DFT results

crystal & space group & case & method & work function φ [eV] \\
\hline
MgHf$_{2}$Ni$_{2}$ (100) surface & P4/mbm & 14.4 Å thick & vdW-DF-cx & 3.96 \\